Computed values

Calculations on CuAu-type In₀.₅Ga₀.₅P with r²SCAN+rVV10 yield a theoretical density of 4.51 g/cc and an E_coh of 3.60 eV atom⁻¹.
With r²SCAN, we obtain for AgPd₂Al₅O₁₀H₂ [R-3m] a theoretical density of 5.46 g/cc, an energy relative to competing phases of 23 meV per atom, an E_coh of 5.42 eV atom⁻¹ and a DOS(EF) of 0.04 per eV per atom.
With r²SCAN, we obtain for Bi₂SnS₄ [Pnma] a theoretical density of 6.05 g/cc, an energy relative to competing phases of 22 meV per atom and an E_coh of 3.23 eV atom⁻¹.
With r²SCAN, we obtain for CeCmO₄ [P4/mmm] a theoretical density of 9.44 g/cc, an energy relative to competing phases of 9 meV per atom and an E_coh of 6.55 eV atom⁻¹.
Calculations on Sc₈Hf₃TaN₁₂ [C2] with r²SCAN yield a theoretical density of 7.62 g/cc, an energy relative to competing phases of 21 meV per atom, an E_coh of 6.96 eV atom⁻¹ and a DOS(EF) of 0.22 per eV per atom.
With r²SCAN, we obtain for SrLa₂Nb₂WO₁₂ [C2/c] a theoretical density of 5.98 g/cc, an energy relative to competing phases of 22 meV per atom and an E_coh of 6.81 eV atom⁻¹.
Calculations on BaSrAuP [F-43m] with r²SCAN+rVV10 yield a theoretical density of 6.70 g/cc, an energy relative to competing phases of 65 meV per atom and an E_coh of 3.90 eV atom⁻¹.
With r²SCAN, we obtain for CuGeAsSe [R3m] a theoretical density of 5.54 g/cc, an energy relative to competing phases of -4 meV per atom, an E_coh of 3.48 eV atom⁻¹ and a DOS(EF) of 0.12 per eV per atom.
In the lab, Zn2SiO4 (willemite, R-3) shows a density of 4.17 g/cm³ (X-ray density from cell). With r²SCAN, we obtain for Zn₂SiO₄ phase II a theoretical density of 4.67 g/cc, an energy relative to competing phases of 16 meV per atom and an E_coh of 4.96 eV atom⁻¹.
Calculations on TmS₂ [P4/nmm] with r²SCAN+rVV10 yield a theoretical density of 6.91 g/cc, an energy relative to competing phases of 71 meV per atom and a DOS(EF) of 0.12 per eV per atom.
Calculations on CoAlO3 [R3c] (no spin) with r²SCAN+U yield a theoretical density of 5.22 g/cc.
Calculations on LiMg₂N₂ [P-3m1] with r²SCAN yield a theoretical density of 2.63 g/cc, an energy relative to competing phases of 294 meV per atom, an E_coh of 3.40 eV atom⁻¹ and a DOS(EF) of 0.20 per eV per atom.
With r²SCAN, we obtain for ordered Ga₀.₂Al₀.₈ [I4/mmm] a theoretical density of 3.65 g/cc, an energy relative to competing phases of 37 meV per atom, an E_coh of 3.40 eV atom⁻¹ and a DOS(EF) of 0.38 per eV per atom.
With r²SCAN, we obtain for Ra2HfO4 [I4/mmm] a theoretical density of 9.33 g/cc and an E_coh of 6.25 eV atom⁻¹.
Calculations on Cu2Mg2Hg3CdGa2Te10 [C2] with r²SCAN+rVV10 yield a theoretical density of 6.14 g/cc, an energy relative to competing phases of 28 meV per atom and an E_coh of 2.73 eV atom⁻¹.
Experiment gives HgIn2Se4 (defect chalcopyrite, I-4) a density of 6.3 g/cm³. With r²SCAN+rVV10, we obtain for HgIn₂Se₄ [I-42m] a theoretical density of 6.26 g/cc and an E_coh of 2.98 eV atom⁻¹.
With r²SCAN+U, we obtain for LuMo2O6 [Pna21] a theoretical density of 7.25 g/cc and an energy relative to competing phases of 56 meV per atom.
Calculations on Sc3Ge2Se3 [I4/mmm] with r²SCAN yield a theoretical density of 5.20 g/cc, an energy relative to competing phases of 45 meV per atom, an E_coh of 4.86 eV atom⁻¹ and a DOS(EF) of 0.31 per eV per atom.
With PBEsol, we obtain for Ir₂HfGa [I4/mmm] a theoretical density of 17.08 g/cc, an energy relative to competing phases of -4 meV per atom and a DOS(EF) of 0.22 per eV per atom.
With r²SCAN+rVV10, we obtain for beta-KBiSe₂ a theoretical density of 5.62 g/cc, an energy relative to competing phases of -66 meV per atom and an E_coh of 3.15 eV atom⁻¹.
In the lab, VC (Fm-3m) shows a density of 5.77 g/cm³ (specific gravity) and a cohesive energy of 338 kcal/mol. Calculations on B1 VC with r²SCAN yield a theoretical density of 5.87 g/cc, an energy relative to competing phases of 72 meV per atom, an E_coh of 6.68 eV atom⁻¹ and a DOS(EF) of 0.54 per eV per atom.
Calculations on ScTi₂N₃ [C2/m] with r²SCAN yield a theoretical density of 5.05 g/cc, an energy relative to competing phases of 8 meV per atom, an E_coh of 6.64 eV atom⁻¹ and a DOS(EF) of 0.36 per eV per atom.
Calculations on AlZr6N8 [P3m1] with r²SCAN yield a theoretical density of 6.28 g/cc, an energy relative to competing phases of 125 meV per atom, an E_coh of 6.79 eV atom⁻¹ and a DOS(EF) of 0.22 per eV per atom.
Calculations on BaCu₆O₄ [Pbcn] with r²SCAN+U yield a theoretical density of 5.70 g/cc.